Computed values

According to r²SCAN+rVV10, Cd(0001) on WB(112) (α-MoB structure) has a work of separation of 1.72 J/m², a work of adhesion (at most twice the metal's surface energy) of 0.92 J/m², a contact angle of 0 degrees and a spacing of 2.24 Å.
At the r²SCAN+rVV10 level, Pt2Si3(0001) deposited on Cu2O(111) (remark: this method failed a lab check: work of separation) shows a work of separation of 2.23 J/m².
At the r²SCAN+rVV10 level, RbCl(100) deposited on PtS(100) shows a work of separation of 0.59 J/m², a shortest distance across of 2.38 Å and an interface dipole of -1.65 eV.
According to r²SCAN+rVV10, rhombohedral LaAlO3(11-20) deposited on Te(10-10) has a work of separation of 0.37 J/m², a shortest distance across of 2.99 Å and an interface dipole of 0.18 eV.
At the r²SCAN+rVV10 level, PbSe(100) deposited on MgRh2O4(100) shows a work of separation of 1.42 J/m², a shortest distance across of 2.26 Å and an interface dipole of -1.30 eV.
According to r²SCAN+rVV10, Ba2TiSi2O8(100) deposited on AlAsO4(0001) has a work of separation of 1.81 J/m², a shortest distance across of 1.72 Å and an interface dipole of -1.87 eV.
According to r²SCAN+rVV10, Pnma Nb2C(100) on P42/nmc ZrO2(001) (remark: this method failed a lab check: work of separation) has a work of separation of 2.16 J/m².
At the r²SCAN+rVV10 level, CdCN2(01-12) deposited on TbN(100) shows a work of separation of 1.18 J/m², a shortest distance across of 2.40 Å and an interface dipole of 0.55 eV.
At the r²SCAN+rVV10 level, R-3m Bi(0001) on Fm-3m Na2O(111) (remark: this method failed a lab check: work of separation) shows a work of separation of 0.29 J/m².
At the r²SCAN+rVV10 level, InSb(110) deposited on GaP(110) shows a work of separation of 0.87 J/m², a shortest distance across of 2.51 Å and an interface dipole of -0.62 eV.
At the r²SCAN+rVV10 level, CrSBr(001) deposited on MgSe2(100) shows a work of separation of 0.22 J/m², a shortest distance across of 3.46 Å and an interface dipole of -0.19 eV.
At the r²SCAN+rVV10 level, FeNi3(110) deposited on LaLuO3(001) (remark: this method failed a lab check: work of separation) shows a work of separation of 2.13 J/m².
According to r²SCAN+rVV10, SrMg2Bi2(10-11) deposited on BaTe2(100) has a work of separation of 0.53 J/m², a shortest distance across of 2.77 Å and an interface dipole of -0.68 eV.
According to r²SCAN+rVV10, Pd7Se2(10-1) deposited on t-ZrO2(100) (remark: this method failed a lab check: work of separation) has a work of separation of 1.16 J/m².
At the r²SCAN+rVV10 level, TiTc(111) deposited on Au(111) shows a work of separation of 3.58 J/m², a shortest distance across of 2.62 Å and a contact potential of -1.41 eV.
According to r²SCAN+rVV10, CaGe2O5(10-1) deposited on GeS(001) has a work of separation of 0.74 J/m², a shortest distance across of 1.82 Å and an interface dipole of 1.58 eV.
According to r²SCAN+rVV10, a film of TiN(001) on rock salt-type LiCl(001) (remark: this method failed a lab check: a work of adhesion's change between two substrates) has a work of separation of 0.35 J/m², a work of adhesion (at most twice the metal's surface energy) of 0.35 J/m² and a contact angle of 144 degrees.
At the r²SCAN+rVV10 level, Ta2N(11-2-1) deposited on PbO(100) (remark: this method failed a lab check: work of separation) shows a work of separation of 0.89 J/m².
According to r²SCAN+rVV10, I41/a SrZnF4(001) on Fm-3m MgS(100) has a work of separation of 1.30 J/m², a shortest distance across of 1.96 Å and an interface dipole of 0.73 eV.
At the r²SCAN+rVV10 level, TaC(100) deposited on TaSi2(10-10) shows a work of separation of 2.81 J/m², a shortest distance across of 1.97 Å and a contact potential of -0.07 eV.
At the r²SCAN+rVV10 level, AgI(110) deposited on HgF2(110) shows a work of separation of 0.46 J/m², a shortest distance across of 2.35 Å and an interface dipole of -0.16 eV.
At the r²SCAN+rVV10 level, CaCrO4(101) deposited on InP(100) shows a work of separation of 0.73 J/m², a shortest distance across of 2.23 Å and an interface dipole of -1.24 eV.
At the r²SCAN+rVV10 level, a film of Ag(111) on rutile-type SnO2(101) (remark: this method failed a lab check: a work of adhesion's change between two substrates) shows a work of separation of 1.27 J/m², a work of adhesion (at most twice the metal's surface energy) of 1.27 J/m² and a contact angle of 89 degrees.
According to r²SCAN+rVV10, Zr(10-11) deposited on NbP(101) has a work of separation of 5.14 J/m², a shortest distance across of 2.63 Å and a contact potential of -1.77 eV.